Simulation summary

With GGA-PBEsol, we obtain for the (110) surface of tetragonal Hf2ZrTi2N5 (hafnium zirconium titanium nitride) (No. 139) (4.4 Å film) a mean nearest-neighbour distance of 2.127 angstrom, a vertical distance between the film's topmost and bottommost nuclei of 2.296 angstrom and a minimum atomic pair distance r_min of 2.086 angstrom.

With GGA-PBE, we obtain for the neutral Vac_B defect (site 2 of 2) in orthorhombic ScVB4 (scandium vanadium boride) (No. 47) (24-atom cell) an electronic DOS in a window of about ±0.4 eV centered on the Fermi energy of 0.333 states/eV per atom.

Calculations on a sheet of Bi3SbTe6 (Cm) (2 layers) with PBE+D4 (remark: doubtful) yield an ionization energy of 5.03 eV.

Calculations on the (010) surface of ScInAlN3 (Imm2) (8.9 Å film) with WC yield an electron affinity of 2.83 eV.

With GGA-PBE, we obtain for InGa2Al2As5 (Cm) a formation energy of -0.37 eV atom⁻¹.

With r²SCAN, we obtain for Hf6CN5 (C2/m) an a-axis lattice constant of 13.97 angstrom, a unit cell dimension b of 3.209 angstrom, a length of lattice vector c of 6.404 angstrom, a mass density of 13.70 g/cm³, a mean nearest-neighbour distance of 2.242 angstrom and a cell angle beta (conventional cell) of 103.3 °.

With r²SCAN, we obtain for a neutral Si-on-Sn antisite in SnSi3 (Cmcm) (32-atom cell, Si-rich) a defect formation enthalpy ΔH_f of 0.30 eV.

Calculations on the (11-20) surface of MgCd2O3 (P3m1) (7.0 Å film) with GGA-PBE yield a surface energy γ of 0.75 J m⁻².

With PET-OMat-S (machine-learned potential), we obtain for the (11-20) surface of Ga3Al2Sb5 (R3m) (6.6 Å film) a surface energy γ of 0.50 J m⁻².

With WC, we obtain for the neutral V_Cd defect (site 3 of 6) in trigonal Cd3SSe2 (No. 156) (36-atom cell) (remark: doubtful: the moment doesn't fit the electron count, so bands are partly filled on this k-mesh) a calculated largest energy gap near the Fermi level of 0.768 eV and a calculated occupied-unoccupied gap of 0.000 eV.

With DFT-LDA, we obtain for a bismuth-for-iridium substitution in CdI2-type IrTe2 (on 1 of 9 sublattice sites) an electronic DOS in a window of about ±0.4 eV centered on the Fermi energy of 0.433 states/eV per atom.

With GGA-PBE, we obtain for the neutral Ge_Mg defect (next to 3 Ge and 1 Si) in rhombohedral ordered Mg2Si0.5Ge0.5 (No. 166) (under +1.6% of biaxial strain in the (0001) plane ({111} on the underlying cubic axes), 24-atom cell) an average nearest-neighbor outward relaxation at the defect site of 0.005 angstrom and a maximum host-atom displacement of 0.038 angstrom.

With SCAN, we obtain for the (100) surface of MnP-type SnPd (12.3 Å film) (remark: doubtful) an electronic DOS in a window of about ±0.2 eV centered on the Fermi energy of 0.354 states/eV per atom.

With GGA-PBE, we obtain for the (110) surface of monoclinic intermetallic W2Mo (No. 12) (9.0 Å film) a mean nearest-neighbour distance of 2.643 angstrom, a vertical distance between the film's topmost and bottommost nuclei of 7.695 angstrom and a minimum atomic pair distance r_min of 2.579 angstrom.

With PBE+D3(BJ), we obtain for an ultrathin sheet of monoclinic Li3AlGa2S6 (lithium aluminum gallium sulfide) (No. 5) (3 layers) an electron affinity of 4.62 eV.

With rigid-ion Morse (force field), we obtain for orthorhombic ZnGe2O5 (No. 63) an atomic volume of 10.6 Å³ per atom.

Calculations on the neutral V_Si defect (3-fold site) in hexagonal Si2CGe (No. 186) (32-atom cell) with GFN1-xTB (tight binding) yield an electronic DOS in a window of about ±0.4 eV centered on the Fermi energy of 0.189 states/eV per atom.

With r²SCAN, we obtain for the (110) surface of orthorhombic SnSeS (No. 74) (8.1 Å film) a surface energy γ of 0.33 J m⁻².

Calculations on the As_Si defect in orthorhombic ordered Si0.5Ge0.5 (No. 45) (6.25% As) with GFN1-xTB (tight binding) yield an electronic DOS in a window of about ±0.4 eV centered on the Fermi energy of 0.210 states/eV per atom.

With r2SCAN+rVV10, we obtain for an ultrathin sheet of rhombohedral CrBr3 (1 layer) a largest atomic spin magnetic moment of 3.043 Bohr magnetons.

With MACE-MPA-0 (machine-learned potential), we obtain for the neutral V_Mo defect in a sheet of MoReS4 (molybdenum rhenium sulfide) (36-atom cell, from the pure elements) a defect formation enthalpy ΔH_f of 4.30 eV.

With GGA-PBEsol, we obtain for the (110) surface of zinc-blende SnC (7.2 Å film, hydrogen-capped) an electron affinity of 2.39 eV.

Calculations on the (100) surface of Pt2Mo-type VNi2 (Immm) (6.2 Å film) with rev-vdW-DF2 yield an electronic DOS in a window of about ±0.2 eV centered on the Fermi energy of 1.215 states/eV per atom.

Calculations on an ultrathin sheet of monoclinic ordered Hf0.5Zr0.5Se2 (No. 11) (1 layer) with DFT-LDA (remark: doubtful) yield a CBM effective mass of 0.33 m_0.

Calculations on the (11-20) surface of rhombohedral ZnGeAs2 (No. 160) (6.0 Å film) with GGA-PBEsol yield an electronic DOS in a window of about ±0.2 eV centered on the Fermi energy of 0.396 states/eV per atom.

Calculations on the N_C defect in rhombohedral TiNbC2 (titanium niobium carbide) (No. 166) (1 in 14) with r²SCAN yield an electronic DOS in a window of about ±0.4 eV centered on the Fermi energy of 0.313 states/eV per atom.

Calculations on Mn3Cu2AuSn2 (Pm) with GGA-PBE yield a magnetic moment per atom of 1.14 Bohr magnetons per atom.

Calculations on the (100) surface of orthorhombic CuAlH4 (copper aluminum hydride) (No. 65) (5.9 Å film) with GGA-PBE yield a vertical distance between the film's topmost and bottommost nuclei of 5.737 angstrom and a minimum atomic pair distance r_min of 1.656 angstrom.

Calculations on the (11-20) surface of CuPt-ordered InAlP2 (R3m) (8.0 Å film) with PBE+D3(BJ) yield an ionization energy of 5.45 eV.

Calculations on the neutral V_Pt defect in tetragonal TiPtSi (titanium platinum silicide) (No. 119) (under -0.8% of biaxial strain in the (001) plane (on the ordered crystal's own axes), 24-atom cell, from the pure elements) with MS2 (remark: doubtful: it includes the strain energy of another functional's geometry) yield a defect formation enthalpy ΔH_f of 3.34 eV.

With WC, we obtain for a neutral N interstitial in HfTiN (Cmmm) (24-atom cell, from the pure elements) (remark: doubtful: it includes the strain energy of another functional's geometry) a defect formation enthalpy ΔH_f of -3.72 eV.

With GGA-PBE, we obtain for the (110) surface of cubic intermetallic CaHfIrZn (No. 216) (4.7 Å film) (remark: doubtful: it includes the strain energy of another functional's geometry) a surface energy γ of 0.95 J m⁻².